Computed values

Formula & Symmetry & Case & Theory & Remark & Result \\
\hline
(110) YZn4Ga2 surface & Cmmm & 7.7 Å thick & PBEsol & - & DOS within ~0.2 eV of EF 0.345 states/eV per atom \\
Ti2GaGe3 & Amm2 & neutral titanium vacancy (site 1 of 2), supercell size: 54 atoms, reference: pure elements & r²SCAN & - & formation energy 2.86 eV \\
SrMg4Ge3 & P4/mmm & calcium incorporated on the strontium sublattice, substituted fraction x = 1/4 & MACE-MPA-0 (machine-learned potential) & - & substitution energy 0.26 eV \\
Hf5In & P4/mmm & neutral indium vacancy, 24-atom simulation cell, In-rich chemical potentials & LDA & doubtful: it includes the strain energy of another functional's geometry & formation energy 2.86 eV \\
ZrCrAlC & P-6m2 & - & BEEF-vdW & - & DOS within ~0.2 eV of EF 0.672 states/eV per atom; spin polarisation near the Fermi level 36.50 %; maximum atom-resolved spin moment 1.530 μ_B \\
(11-20) YTlSSe surface & P63mc & 4.0 Å thick & r²SCAN & - & ionisation energy 5.63 eV \\
(101) MgIn2Po4 surface & I-42m & 17.1 Å thick & HSE06 & - & conduction band minimum below the vacuum level 4.41 eV \\
BeZn3S4 & I-42m & boron incorporated on the zinc sublattice (site 1 of 2), substituted fraction x = 1/15 & r²SCAN & - & lattice parameter along the a axis 5.198 angstrom; c-axis length 10.53 angstrom; average distance from the dopant site to its 4 nearest neighbors 2.021 angstrom; change in cell volume per atom -2.039 % \\
(010) MoInO4 surface & Cmmm & 13.6 Å thick & GAM & doubtful: it includes the strain energy of another functional's geometry & surface energy γ 0.46 J/m² \\
V3Mo3Sb2 & R32 & - & LDA & - & DOS within ~0.4 eV of EF 0.644 states/eV per atom \\
NbSnPt2S8 & C2/m & neutral tin on the platinum site, supercell size: 24 atoms, reference: pure elements & TM & doubtful: it includes the strain energy of another functional's geometry & formation energy -0.69 eV \\
Ba2CaFeO6 & Fm-3m & (110) surface, 11.5 Å film & HSE06 & doubtful: it includes the strain energy of another functional's geometry & surface energy γ 0.87 J/m² \\
fergusonite YNbO4 & C2/c & Te substituting for Nb, 1 in 8 & HSE06 & - & lattice parameter along the a axis 7.037 angstrom; b-axis lattice constant 10.99 angstrom; c-axis length 5.082 angstrom; average distance from the dopant site to its 4 nearest neighbors 1.936 angstrom; change in cell volume per atom 0.696 % \\
Zr4Se3Te5 & Pm & two-dimensional (2D) nanosheet, layer count 2 & r2SCAN+D3(BJ) & - & workfunction 5.00 eV \\
Ba2P7I & P21/m & sulfur incorporated on the phosphorus sublattice (site 5 of 5), substituted fraction x = 1/28 & TASK & - & net magnetic moment of the simulation cell (spin only) 1 μ_B; maximum atom-resolved spin moment 0.186 μ_B \\
Ni5Pt3Si4 & I-42m & - & r²SCAN & - & ΔEf -0.56 eV per atom \\